Simulation summary

4H-silicon carbide, C-site S next to Si-site vanadium, 4H polytype, charge +1, spin 1, on the quasi-cubic site of C and the quasi-cubic site of Si, about C3v symmetry, nucleus: Si with 4 C at 1.85 to 1.93 Å, 2.71 Å from the atom with the most spin, mean of 3 alike / r²SCAN on HSE06 geometries / net spin within the atom's Voronoi cell: 0.018 electrons
monoclinic hafnium dioxide, Hf-site Ca next to the Cu interstitial, charge +2, spin 1/2, about C1 symmetry, nucleus: Hf with 7 O at 2.07 to 2.18 Å, 2.07 Å from the atom with the most spin / DFT-HSE06 / net spin within the atom's Voronoi cell: -0.019 electrons / spin-up minus spin-down s occupation in the atom's PAW sphere: -0.001 electrons / integrated p spin density inside the atomic PAW sphere: -0.001 electrons / d-orbital spin population in the atom's PAW sphere: -0.019 electrons